DFT results

DFT-PBEsol gives ThHfGe2C12 in P3m1 a shear modulus G of 5 GPa and a Young's modulus of 15 GPa.